Computed values

Formula, Space group, System, Method, Remark, Result
diamond cubic Si, #227, "substitutional gold, defect charge +1, total spin 1, approximate point group Cs", r2SCAN on HSE06 geometries, the ground state is unsure, total gold spin population 0.32 electrons; total silicon spin population 1.68 electrons
α-quartz SiO₂, -, "gold at the silicon position, charge state +1, total spin 1, approximate point group C1", r2SCAN on HSE06 geometries, -, total gold spin population 0.40 electrons; total oxygen spin population 1.62 electrons; total silicon spin population -0.02 electrons